rev-vdW-DF2 run on Sc(Me-amd)3 adsorbed on Al/Sc-terminated Al3Sc(111) precovered with 3.4 C2H5 per nm², 2.03 nm² cell, Me-amd: N,N'-dimethylacetamidinate finished: longest Sc-C bond length in the adsorbate = 2.63 Å, d_C–C of the adsorbed species = 1.51 Å